orthorhombic FeKRb2F5 (Fmmm, #69) by r2SCAN+U -> D_calc 3.66 g/cc
LiCo3C (Pm-3m) by r2SCAN meta-GGA -> D_calc 6.11 g/cc, atomization energy per atom 4.53 eV atom⁻¹, electronic DOS g(EF) 0.319 per eV per atom